At the r2SCAN+rVV10, against HSE06's band edges level, interstitial copper in Mg<sub>3</sub>CdTe<sub>4</sub> (space group P-43m) shows a donor level below the CBM of 0.14 eV and a distance of the deepest charge transition level from the closer band edge of 0.14 eV.